Calculated properties

formula, symmetry, case, theory, remark, result
β-ZrSi, Cmcm, +2% biaxial strain in the (010) plane, PBEsol, -, lowest ω_opt(Γ) (< 0 if imaginary) 148.1 cm⁻¹
RuBiSe, "P2₁/c, no. 14", -, SCAN, -, harmonic average of the effective mass of holes over crystal directions 0.564 m0
TiTaZnC, "R3m, no. 160", -, r2SCAN, -, formation energy -0.55 eV/atom
Nb₂Mo₂CN₃, "P2/m, no. 10", -, SevenNet-0 (machine-learned potential), -, formation energy -0.51 eV/atom
SrPdIn, "C2/m, no. 12", -, PBEsol, -, room-temperature resistivity 24.3 uOhm cm
SrScSn, "P4/nmm, no. 129", -, GAM, doubtful: it relaxed to a cell whose proportions differ from the given one's by over 8%, formation energy -0.23 eV/atom
CsLiTe, "P6̄m2, no. 187", -, HSE06, -, computed Eg^dir 2.745 eV
Ca₂SSe, "R3̄m, no. 166", +0.75% uniaxial strain along [0001], PBEsol, -, computed Eg^dir 2.747 eV